DFT results

Calculations on SrCaPdCu in #38 with DFT-r2SCAN yield a ρλ figure of merit along the worst transport axis of 29.0 ×10⁻¹⁶ Ω m².
Calculations on KBa2RhH8 in #164 with DFT-r2SCAN yield an enthalpy of formation of -0.5 eV atom⁻¹.
With r2SCAN + SOC, we obtain for ScMnNiP2 in #119 a magnetic anisotropy constant K of -0.87 MJ/m³ and a magneto-crystalline anisotropy energy E_MCA of -0.37 meV per magnetic atom.
Calculations on NiGa4 in #229 with DFT-r2SCAN yield a volume-normalized absorption cross section of a small nanosphere in water (400–700 nm) of 16 μm²/μm³ and a volume-normalized absorption cross section of a small nanosphere in water (700–1350 nm) of 2.3 μm²/μm³.
Calculations on Zr10MnBi5 in #97 with DFT-r2SCAN yield a D(E_F) with spin-orbit interaction of 0.71 per eV per atom.
With DFT-r2SCAN, we obtain for La2ZnO4 in #62 a second-order elastic constant C44 of 25.2 GPa, a second-order elastic constant C55 of 50.7 GPa and a second-order elastic constant C66 of 38.5 GPa.
Calculations on Mn2Te3Se in #6 with DFT-HSE06 yield a calculated VBM–CBM gap of 0.0 eV.
Calculations on Pb2AcUS6 in #146 with r2SCAN+rVV10 yield a Pb 6s PDOS per atom integrated over occupied states of 1.9, an occupied Pb 6s band center relative to the valence band maximum of -6.48 eV, a Pb 6p PDOS per atom integrated over occupied states of 1.4, an Ac 6d PDOS per atom integrated over occupied states of 1.7, an Ac 5f PDOS per atom integrated over occupied states of 0.5 and an occupied Ac 5f band center relative to the valence band maximum of -3.02 eV.
Calculations on HgBiSb in #11 with r2SCAN+rVV10 yield an atomic volume of 34 A^3/atom.
With DFT-r2SCAN, we obtain for SrCu2AgSb2 in P-3m1 an unscreened Drude plasma frequency ħω_p of 3.40 eV, a lowest of the three principal unscreened plasma energies of 2.24 eV, a lowest plasmon energy ħω_pl of 13.01 eV, a solar absorptance of an opaque sample of 55 %, a luminous transmittance of a 10 nm thick film of 35 % and a width of the hyperbolic frequency range of 0.20 eV.
Calculations on Li3CuO3 in #136 with DFT-r2SCAN yield a m_e* (DOS) of 2.9 m0, an electron effective density of states (Nc) at room temperature of 1.2e+20 cm⁻³, an energy of the next conduction band above the lowest one of 0.00 eV, a hole eff. mass of 9.6 m0, a valence-band density-of-states effective mass of 19 m0 and an effective density of states in the valence band at room temperature of 2.1e+21 cm⁻³.
With DFT-r2SCAN, we obtain for BaRhSn in #198 an interband part of Im ε(ω) at a photon energy of 3 eV of 6.5 and an interband part of Im ε(ω) at a photon energy of 5 eV of 4.5.
Calculations on sodium yttrium orthosilicate in #62 with DFT-r2SCAN yield a V_zz(Na) of 1.31 ×10²¹ V/m², a Na quadrupolar asymmetry parameter η_Q of 0.46, an unsigned quadrupole coupling constant (QCC) of Na of 3.29 MHz, a highest pure quadrupole resonance frequency of sodium of 1.70 MHz, a V_zz(Y) of 8.88 ×10²¹ V/m² and an Y quadrupolar asymmetry parameter η_Q of 0.47.
Calculations on Ta2WGa2 in #127 with DFT-r2SCAN yield an interband part of Im ε(ω) at a photon energy of 3 eV of 17 and an interband part of Im ε(ω) at a photon energy of 5 eV of 10.
With r2SCAN+U, we obtain for LiTl2MoF6 in Fm-3m an avg. spin mag. moment per Mo (own + induced) of 3 Bohr magnetons.
With r2SCAN+rVV10, we obtain for NbMo2Te2Se4 in #156 a calculated fundamental gap including spin–orbit effects of 0.00 eV.
With r2SCAN+rVV10, we obtain for C24H20Cd2Cl2N12O2 in P-1 a V_zz(Cd) of 5.34 ×10²¹ V/m², a Cd quadrupolar asymmetry parameter η_Q of 0.52, a V_zz(O) of -15.1 ×10²¹ V/m², an O quadrupolar asymmetry parameter η_Q of 0.82, an unsigned quadrupole coupling constant (QCC) of O of 9.35 MHz and a highest pure quadrupole resonance frequency of oxygen of 2.55 MHz.
With DFT-r2SCAN, we obtain for LaGd3S6 in #11 a ⟨q_Bader⟩(La) of 1.94 e, a ⟨q_Bader⟩(Gd) of 1.95 e and a ⟨q_Bader⟩(S) of -1.30 e.
Calculations on La2Cu4AgGa3 in #115 with DFT-r2SCAN yield an unscreened Drude plasma frequency ħω_p of 4.09 eV, a lowest of the three principal unscreened plasma energies of 3.32 eV, a lowest plasmon energy ħω_pl of 12.65 eV, a −ε_1/ε_2 at 633 nm of 0.55, a solar absorptance of an opaque sample of 35 % and a luminous transmittance of a 10 nm thick film of 35 %.
Calculations on RuPtAl2 in #123 with DFT-r2SCAN yield a K_0 of 221 GPa.
Calculations on Cr8Fe in #139 with DFT-r2SCAN yield a DOS at E_F of 0.13 per eV per atom.
Calculations on TlBi2PuO8 in #12 with DFT-r2SCAN yield a Tl 6s PDOS per atom integrated over occupied states of 0.9, an occupied Tl 6s band center relative to the valence band maximum of -5.79 eV, a Tl 6p PDOS per atom integrated over occupied states of 0.7, an occupied Tl 6p band center relative to the valence band maximum of -3.71 eV, a Bi 6s PDOS per atom integrated over occupied states of 1.8 and an occupied Bi 6s band center relative to the valence band maximum of -8.47 eV.
Calculations on LaCrMoO6 in #163 with r2SCAN+U yield a net magnetization of 0.3 μB/atom.
With DFT-r2SCAN, we obtain for Pd6Cu5Bi in Cmmm a D(E_F) with spin-orbit interaction of 0.31 per eV per atom.
Calculations on CsKUS3 in #15 with r2SCAN+rVV10 shifted to the HSE06 gap yield a calculated absorption onset energy minus bandgap of 0.02 eV, a direct absorption onset at α = 10 μm⁻¹ of 4.38 eV, a direct optical absorption coefficient α at λ = 589 nm of 0.00 per μm and a η_max of an ideal 0.5 μm thick solar cell (direct transitions only) of 10.5 %.
Calculations on cubic magnesium fluorozirconate with r2SCAN + SOC yield a spin-orbit splitting energy Δ_0 of the valence band of 0.032 eV, a spin splitting of the valence band of 0.00 meV, a spin-splitting coefficient α_VB of 0.00 eV Å, a CB split-off energy of 0.11 eV and a spin-splitting energy ΔE (CB) of 0.00 meV.
With DFT-r2SCAN, we obtain for LaPt2Sb2 in #11 a mean imaginary part of the interband dielectric function from 800 to 2500 nm of 34.
With DFT-r2SCAN, we obtain for Ti2NbZn in I4/mmm a net magnetization of 0.2 μB/atom.
Calculations on YScZn2 in #123 with DFT-r2SCAN yield a volume-normalized absorption cross section of a small nanosphere in water (400–700 nm) of 17 μm²/μm³ and a volume-normalized absorption cross section of a small nanosphere in water (700–1350 nm) of 6.4 μm²/μm³.
Calculations on CaLaNi8B2 in P6/mmm with DFT-r2SCAN yield a La 5d PDOS per atom integrated over occupied states of 2.6, an occupied La 5d band centre relative to E_F of -2.63 eV, a La 4f PDOS per atom integrated over occupied states of 0.3, an occupied La 4f band centre relative to E_F of -1.66 eV, a Ni 3d PDOS per atom integrated over occupied states of 8.9 and an occupied Ni 3d band centre relative to E_F of -1.97 eV.
With DFT-r2SCAN, we obtain for La5Ir2Pt2 in Cmce a ρλ figure of merit along the worst transport axis of 58.9 ×10⁻¹⁶ Ω m².
With DFT-r2SCAN, we obtain for Mg5In4Ga in #123 an enthalpy of formation of -0.1 eV atom⁻¹.